First-principles data

ZnS (zinc(II) sulfide) in P6_3mc, at 12 GPa, starting from the wurtzite structure by PBE -> H − H(R3m) 2.34 meV/atom